Calculated properties

With Boltzmann equation in PET-OMat, on a structure that the potential relaxed and DFT didn't, we obtain for MgMnAl₂O₆ (space group R3) (temperature: 300) (remark: without scattering by spins) a mean phonon thermal conductivity κph at 300 K from the Peierls-Boltzmann equation with a learned interatomic potential of 19.46 W/m-K, a highest principal lattice thermal conductivity at 300 K from the Peierls–Boltzmann equation with a machine-learned force field of 21.06 W/m-K, a smallest principal value of the MLIP-based BTE lattice thermal conductivity tensor at 300 K of 18.66 W/m-K, an anisotropy factor κ_lat(max)/κ_lat(min) at T = 300 K from the BTE with MLIP force constants of 1.13, an average isotopically pure lattice thermal conductivity at 300 K (BTE, machine-learning potential) of 19.59 W/m-K and a lattice thermal conductivity along the a axis at 300 K from the Boltzmann transport equation with a machine learning interatomic potential of 18.66 W/m-K. With r2SCAN+rVV10, we obtain for Na₂MgSi (space group P6₃/mmc) (temperature: 300) a r2SCAN BTE lattice thermal conductivity along c at 300 K of 2.29 W/m-K.